Computed values

GaAs, Ga-on-As antisite defect complexed with a S-on-As substitution, charge state 0, total spin 1/2, approximate point group C1 / HSE (remark: sensitive to the k-mesh) / total spin population on the As atoms: 0.38 electrons / total spin population on the Ga atoms: 0.62 electrons / total spin population on the S atoms: 0.00 electrons